First-principles data

DFT-PBE predicts that Na4Li2MnCl8 [I4/mmm, No. 139] (remark: doubtful: the cell and its end members may not have kept one structure) has a ΔE_mix vs. Fm-3m Na6MnCl8 and Fm-3m Li6MnCl8 of 22.00 meV per atom.